- monoclinic zirconium(IV) oxide (space group No. 14), N_O, -1 charge state, on the oxygen site with 4 zirconium neighbors between 2.15 and 2.27 Å: r2SCAN meta-GGA (remark: such values missed their lab check, which had only other elements) Zr 3d ΔBE (initial state, defective minus perfect crystal, 2-atom average at 2.1 Å from the defect center) -0.52 eV, Zr 3d binding energy shift from the defect-free crystal in the initial-state approximation, for one atom 2.2 Å from the defect centre (lower value of 2 site types at this distance) -0.47 eV, initial-state Zr 3d core-level binding energy shift relative to the pristine crystal for an atom 2.2 Å from the defect center (higher value of 2 inequivalent site types at that distance) -0.37 eV, defect-induced change in the 3d binding energy of one zirconium atom 4.5 Å from the center of the defect (initial-state model, relative to the perfect crystal) -0.25 eV